Computed values

Rh2MgGe2 (No. 139) / DFT-r2SCAN / V_zz(Ge): -1.03 ×10²¹ V/m² / asymmetry parameter η of the Ge EFG tensor: 0.00 / magnitude of C_Q(Ge): 4.88 MHz / Ge NQR frequency ν_NQR (highest line): 0.813 MHz
Sm9Ga4 (I4/m) / DFT-r2SCAN / V_zz(Ga): 2.33 ×10²¹ V/m² / asymmetry parameter η of the Ga EFG tensor: 0.11 / magnitude of C_Q(Ga): 9.63 MHz / Ga NQR frequency ν_NQR (highest line): 4.82 MHz
AlNi3Sc3 (No. 63) / DFT-r2SCAN / V_zz(Al): 4.16 ×10²¹ V/m² / asymmetry parameter η of the Al EFG tensor: 0.46 / magnitude of C_Q(Al): 14.7 MHz / Al NQR frequency ν_NQR (highest line): 4.26 MHz
NiPtGa4 (P4/mmm) / DFT-r2SCAN / V_zz(Ga): 1.58 ×10²¹ V/m² / asymmetry parameter η of the Ga EFG tensor: 0.61 / magnitude of C_Q(Ga): 6.54 MHz / Ga NQR frequency ν_NQR (highest line): 3.47 MHz
PuAgSrCl6 (No. 163) / r²SCAN+U / V_zz(Cl): -5.46 ×10²¹ V/m² / asymmetry parameter η of the Cl EFG tensor: 0.90 / magnitude of C_Q(Cl): 10.8 MHz / Cl NQR frequency ν_NQR (highest line): 6.07 MHz
ZnPtCa2 (No. 123) / DFT-r2SCAN / V_zz(Ca): 0.45 ×10²¹ V/m² / asymmetry parameter η of the Ca EFG tensor: 0.02 / magnitude of C_Q(Ca): 0.441 MHz / Ca NQR frequency ν_NQR (highest line): 0.095 MHz / V_zz(Zn): 1.57 ×10²¹ V/m² / asymmetry parameter η of the Zn EFG tensor: 0.00
Cr2Ti2C3 (No. 12) / DFT-r2SCAN / V_zz(Ti): 3.71 ×10²¹ V/m² / asymmetry parameter η of the Ti EFG tensor: 0.09 / magnitude of C_Q(Ti): 22.1 MHz / Ti NQR frequency ν_NQR (highest line): 4.74 MHz / V_zz(Cr): -4.84 ×10²¹ V/m² / asymmetry parameter η of the Cr EFG tensor: 0.28
C8H7NO3 (No. 7) / r²SCAN+rVV10 / V_zz(N): -5.91 ×10²¹ V/m² / asymmetry parameter η of the N EFG tensor: 0.46 / magnitude of C_Q(N): 2.92 MHz / N NQR frequency ν_NQR (highest line): 2.52 MHz
Mn3V2Ta (No. 123) / DFT-r2SCAN / V_zz(Ta): -1.39 ×10²¹ V/m² / asymmetry parameter η of the Ta EFG tensor: 0.00 / magnitude of C_Q(Ta): 107 MHz / Ta NQR frequency ν_NQR (highest line): 22.9 MHz / V_zz(V): 0.60 ×10²¹ V/m² / asymmetry parameter η of the V EFG tensor: 0.00
Sn4RhLi (No. 140) / DFT-r2SCAN / V_zz(Li): -0.15 ×10²¹ V/m² / asymmetry parameter η of the Li EFG tensor: 0.00 / magnitude of C_Q(Li): 0.148 MHz / Li NQR frequency ν_NQR (highest line): 0.074 MHz / V_zz(Rh): -1.85 ×10²¹ V/m² / asymmetry parameter η of the Rh EFG tensor: 0.00
Ce3PN5 (No. 140) / DFT-r2SCAN / V_zz(P): -1.31 ×10²¹ V/m² / asymmetry parameter η of the P EFG tensor: 0.07
SrCa4Mg5 (P4/mmm) / DFT-r2SCAN / V_zz(Sr): -1.87 ×10²¹ V/m² / asymmetry parameter η of the Sr EFG tensor: 0.00 / magnitude of C_Q(Sr): 13.8 MHz / Sr NQR frequency ν_NQR (highest line): 2.30 MHz
Ca2MgPuO6 (P21/c) / r²SCAN+U / V_zz(Ca): -2.52 ×10²¹ V/m² / asymmetry parameter η of the Ca EFG tensor: 0.51 / magnitude of C_Q(Ca): 2.49 MHz / Ca NQR frequency ν_NQR (highest line): 0.518 MHz / V_zz(Mg): 0.32 ×10²¹ V/m² / asymmetry parameter η of the Mg EFG tensor: 0.37
VCs2At5 (No. 42) / r²SCAN+rVV10 / V_zz(Cs): 2.51 ×10²¹ V/m² / asymmetry parameter η of the Cs EFG tensor: 0.45 / magnitude of C_Q(Cs): 0.208 MHz / Cs NQR frequency ν_NQR (highest line): 0.044 MHz / V_zz(V): -9.65 ×10²¹ V/m² / asymmetry parameter η of the V EFG tensor: 0.62
AlPd4Sb (No. 62) / DFT-r2SCAN / V_zz(Al): 0.88 ×10²¹ V/m² / asymmetry parameter η of the Al EFG tensor: 0.49 / magnitude of C_Q(Al): 3.10 MHz / Al NQR frequency ν_NQR (highest line): 0.892 MHz / V_zz(Sb): 12.0 ×10²¹ V/m² / asymmetry parameter η of the Sb EFG tensor: 0.44
InZnMg14 (No. 123) / DFT-r2SCAN / V_zz(Zn): 0.83 ×10²¹ V/m² / asymmetry parameter η of the Zn EFG tensor: 0.00 / magnitude of C_Q(Zn): 2.45 MHz / Zn NQR frequency ν_NQR (highest line): 0.735 MHz / V_zz(In): 2.61 ×10²¹ V/m² / asymmetry parameter η of the In EFG tensor: 0.00